DFT-PBEsol run on NbRu5(100) slab (space group Cmmm), 3.8 Å film finished: workfunction = 4.50 eV
r2SCAN+rVV10 run on LiYCu2P2(10-10) slab (space group P-3m1), 10.2 Å film finished: workfunction = 4.61 eV